compound & space group & case & expt. & method & result \\
\hline
FePt$_{6}$Ni & P4/mmm & +1% isotropic strain within the (001) plane & - & SCAN+rVV10 & density of states within about 0.2 eV of the Fermi level 0.824 states/eV per atom; largest spin moment on one atom 3.505 μB \\
Ti$_{2}$FePt & P4/mmm & - & - & GGA-PBEsol & density of states within about 0.2 eV of the Fermi level 0.913 states/eV per atom; mean Fermi velocity 2.732 10⁵ m/s; shear modulus (Hill average) 54.25 GPa; Young's modulus (Hill average) 149.8 GPa; elastic constant C11 359.0 GPa; elastic constant C12 108.2 GPa \\
IrAl8 & I4/mmm & -0.75% biaxial strain in the (110) plane & - & GGA-PBEsol & density of states within about 0.2 eV of the Fermi level 0.442 states/eV per atom; energy relative to the unstrained cell 0.954 meV/atom; mean in-plane stress, positive in tension -1.535 GPa \\
L10 NiFe & - & +1.5% [110] uniaxial strain & unstrained Fe0.5Ni0.5 (alloy, Fm-3m): ordered moment 2.6 μB (for Fe, neutron diffraction and magnetometry) & r2SCAN meta-GGA & density of states within about 0.2 eV of the Fermi level 0.609 states/eV per atom; mean Fermi velocity 5.274 10⁵ m/s; spin polarisation near the Fermi level -56.01 %; largest spin moment on one atom 2.955 μB \\